First-principles data

HfGeSi4N8 in I-4, neutral Si vacancy, 28-atom cell, from the pure elements
functional: SevenNet-0 (machine-learned potential)
defect formation enthalpy ΔHf: 9.71 eV

SnGeSb₄Te₄S₄ in Cm, no. 8
functional: rev-vdW-DF2
volume per atom: 28.4 Å^3/atom